First-principles data

PBEsol run on β-Si3N4(0001) functionalized with NH2 at 6.0/nm² and NH at 6.0/nm², band of the scissor of NH2 bonded to Hf and Si (mixed with the scissor of NH2 bonded to Hf; 4 modes per cell) at the reacting site after the step N-HfCl3* + NH3 → N-HfCl2(NH2)* + HCl (earlier: HfCl4 binds at N-H and loses Cl as HCl), cell area 1.5 nm² (remark: not checked against measurements; the product may have lower forms) finished: infrared intensity (per cell, field normal to the surface) = 33 km/mol
r2SCAN+rVV10 run on dried amorphous SiO2 surface exposing strained silicon atoms and bearing 1.4 free OH groups per square nanometer, band of the antisymmetric Si-O stretch of O bonded to two Si (one mode per cell) at the reacting site after the step O-H* + SiMe3(NMe2) → O-SiMe3* + HNMe2, cell area 1.5 nm² (remark: not checked against measurements; one small patch, and a learned potential made the glass; the product may have lower forms) finished: infrared intensity (per cell, field normal to the surface) = 140 km/mol
rev-vdW-DF2 run on Si(001)-2×1 with all other surface sites capped by H, band of the Si-C stretch of CH bonded to C and Si (mixed with the motion of the slab's own bonds; 2 modes per cell) at the reacting site after the step C2H2(g) → C2H2* (at the two atoms of one dimer (bare Si and bare Si)), cell area 2.4 nm² (remark: not checked against measurements; the product may have lower forms) finished: infrared intensity (per cell, field normal to the surface) = 4.8 km/mol
r2SCAN+rVV10 run on hydroxylated (-111) surface of monoclinic HfO2 with 2.3 terminal OH/nm² and 2.3 bridging OH/nm², band of the symmetric C-H stretch of CH2 bonded to C and S (one mode per cell) at the reacting site after the step OH* + EtSH → SEt* + H2O, cell area 1.3 nm² (remark: not checked against measurements; the product may have lower forms) finished: infrared intensity (per cell, field normal to the surface) = 4.0 km/mol
PBEsol run on (2×1)-reconstructed Ge(100) surface with each dimer atom capped by a single H, band of the C-H stretch of CH3 bonded to N (the lower in wavenumber of 2 such; 2 modes per cell) at the reacting site after the step Ge-H* + SiMe3(NMe2) → Ge-NMe2* + SiHMe3, cell area 1.3 nm² (remark: not checked against measurements; the product may have lower forms) finished: infrared intensity (per cell, field normal to the surface) = 13 km/mol